Computed values

Crystal; Space group; Case; Functional; Remark; Energy of formation [eV/atom]
Au2Zn2In; I4/mmm; -; r2SCAN; -; -0.19
BaPd2SnSb; P21/m; -; HSE06; doubtful: it includes the strain energy of another functional's geometry; -0.92
tetragonal Zr2Rh12AlGa; I4/mmm; -; PET-OMAD-S (machine-learned potential); -; -0.54
hexagonal TaVGe; P-62m; -; LDA; doubtful: it includes the strain energy of another functional's geometry; -0.36
monoclinic Rb4ZnCdPbSn; Cm; -; HSE06; doubtful: it includes the strain energy of another functional's geometry; -0.17
Co4Pt4NiRh5; Pm; -; SevenNet-l3i5 (machine-learned potential); -; 0.02
orthorhombic NbCoAl; Pnma; -; PET-OMat-S (machine-learned potential); -; -0.35
monoclinic Y4NiRu3Ga; Cm; -; HSE06; doubtful: it includes the strain energy of another functional's geometry; -0.48
trigonal AgInP2Se6; P-31c; sheet, 1 layer thick; r2SCAN+D3(BJ); -; -0.25
Sc2Te3; P21/m; -; SevenNet-l3i5 (machine-learned potential); -; -1.24
Cs2GeCl4Br2; I4/mmm; -; PBEsol; -; -1.45
triclinic CuAg3Cd2Ge2Se4Te4; P1; -; PET-MAD-S 1.6+D3(BJ) (machine-learned potential); -; -0.27
ZnGa2SiAs4; I-42m; -; rVV10; -; -0.25
tetragonal CeNi2Si2; I4/mmm; -; r2SCAN; doubtful: it includes the strain energy of another functional's geometry; -0.81
monoclinic Hg2MgBe2Se3Te2; Cm; -; LDA; doubtful: it includes the strain energy of another functional's geometry; -0.44
YHfSb; P4/nmm; -; optB86b-vdW; doubtful: it includes the strain energy of another functional's geometry; -0.77
orthorhombic Sb3AsS6; Pmc21; sheet, 1 layer thick; vdW-DF2; -; -0.24
TmMnO3; Pnma; -; r2SCAN; doubtful: it includes the strain energy of another functional's geometry; -2.96
Ta2Mo; C2/m; -; N12; doubtful: it includes the strain energy of another functional's geometry; -0.12
tetragonal Y5NiSe4; I4/m; -; PBEsol; -; -1.56
monoclinic Ni2AlSi2Ge; P21; -; r2SCAN; -; -0.36
cubic Y2PdAg; Fm-3m; -; LDA; doubtful: it includes the strain energy of another functional's geometry; -0.58
Mo3ReS6Te2; Pmm2; -; rev-vdW-DF2; doubtful: it includes the strain energy of another functional's geometry; -0.68
orthorhombic ordered Cd0.75Hg0.25S; Amm2; -; MS2; -; -0.49
monoclinic Ni2CuTe4S2; Cm; -; MACE-MPA-0 (machine-learned potential); doubtful: it includes the strain energy of another functional's geometry; -0.14
tetragonal Ag2AlGaS4; I-4; -; PBEsol; -; -0.64
monoclinic Bi2Ti2O7; C2/m; -; HSE06; -; -2.26
orthorhombic MgCdGa7; Imm2; -; SevenNet-l3i5 (machine-learned potential); doubtful: it relaxed to a cell whose proportions differ from the given one's by over 8%; -0.01
monoclinic Mo2TaNbAs6; Cm; -; r2SCAN; -; -0.37
La2Rh3NiAs4; P-4m2; -; r2SCAN; -; -1.01
CdZnSSe; Pmn21; -; r2SCAN+D4; -; -0.86
tetragonal ZrGe5N8; I-4; -; WC; doubtful: it includes the strain energy of another functional's geometry; -0.24